Calculated properties

CH$_3$CH(CH$_3$)NH* → CH$_3$CH(CH$_3$)N* + H* on Al/Cu-terminated η2-CuAl(001) (axes b < c < a) | rev-vdW-DF2 | breaking N-H bond distance at the TS 1.67 Å | TS imaginary mode frequency with a frozen slab (absolute value) 1085 cm-1 | net Bader charge on the adsorbate in the activated complex -1.49 e | ZPE(TS) − ZPE(reactant state) -0.24 eV
HN(CH$_3$)$_2$* dissociation to N(CH$_3$)$_2$* and H* on NiSi(010) with mixed Ni/Si termination (indexed with b < a < c) | rev-vdW-DF2 | breaking N-H bond distance at the TS 1.48 Å | TS imaginary mode frequency with a frozen slab (absolute value) 1123 cm-1 | net Bader charge on the adsorbate in the activated complex -0.65 e | ZPE(TS) − ZPE(reactant state) -0.21 eV
surface reaction NH$_2$_ads → NH_ads + H_ads on Ti$_5$Si$_3$(0001), Si/Ti termination | rev-vdW-DF2 (remark: the program warned about an electronic state) | breaking N-H bond distance at the TS 1.32 Å | TS imaginary mode frequency with a frozen slab (absolute value) 1175 cm-1 | net Bader charge on the adsorbate in the activated complex -1.02 e | ZPE(TS) − ZPE(reactant state) -0.16 eV